{"compound": "tetragonal HfNi2Zr2", "space_group": "P4/mbm, no. 127", "system": "(2 0 1)-oriented surface, no spin", "method": "DFT (r2SCAN)", "work function [eV]": 3.75}
{"compound": "orthorhombic C2CeTa", "space_group": "Pnma, no. 62", "system": "(1 0 3)-oriented surface", "method": "DFT (r2SCAN)", "work function [eV]": 3.05}
{"compound": "YPtAu2", "space_group": "Pmmn", "system": "(001) surface", "method": "DFT (r2SCAN)", "work function [eV]": 4.67}
{"compound": "triclinic Ni7PdSi8", "space_group": "P-1, no. 2", "system": "(1 -1 0)-oriented surface, no spin", "method": "DFT (r2SCAN)", "work function [eV]": 4.50}
{"compound": "tetragonal Ir3NaSi3Y", "space_group": "P4/nmm, no. 129", "system": "(0 0 1)-oriented surface", "method": "DFT (r2SCAN)", "work function [eV]": 2.01}
{"compound": "hexagonal P9Ti8", "space_group": "P63/mmc, no. 194", "system": "(0001)-oriented surface", "method": "DFT (r2SCAN)", "work function [eV]": 5.74}
{"compound": "monoclinic BaCuGa", "space_group": "C2/m, no. 12", "system": "(0 0 1)-oriented surface", "method": "DFT (r2SCAN)", "work function [eV]": 2.09}
{"compound": "Hf3Ge", "space_group": "I-4", "system": "(100) surface", "method": "DFT (r2SCAN)", "work function [eV]": 3.68}
{"compound": "rhombohedral C8Hf9O2", "space_group": "R-3m, no. 166", "system": "(0001)-oriented surface", "method": "r2SCAN+rVV10", "work function [eV]": 5.24}
{"compound": "trigonal Al2Co3Ga4Ir2", "space_group": "P-3m1, no. 164", "system": "(11-20)-oriented surface, no spin", "method": "DFT-PBEsol", "work function [eV]": 4.86}
{"compound": "tetragonal Cu4MgSc4Zn", "space_group": "P4/m, no. 83", "system": "(2 1 1)-oriented surface", "method": "DFT (r2SCAN)", "work function [eV]": 3.66}
{"compound": "hexagonal Hf5Pd3", "space_group": "P63/mcm, no. 193", "system": "(0001)-oriented surface", "method": "DFT (r2SCAN)", "work function [eV]": 3.63}